{"formula": "hydroxylated bixbyite In2O3(111) [3.4 bridging OH nm⁻², 3.4 OH nm⁻² → Cl]", "case": "1.78 nm² cell", "xc": "r2SCAN+rVV10", "remark": "from a provisional projection", "mean Cl-In ICOHP for added Cl bonded to 2 In [eV]": -3.01, "average covalent bond order ICOBI between Cl and In for newly added Cl bonded to 2 In": 0.41}